Simulation summary

chromium disilicide [No. 70]; DFT-r2SCAN; 1D u_rms(Cr) at 0 K 0.034 angstrom; 1D u_rms(Si) at 0 K 0.044 angstrom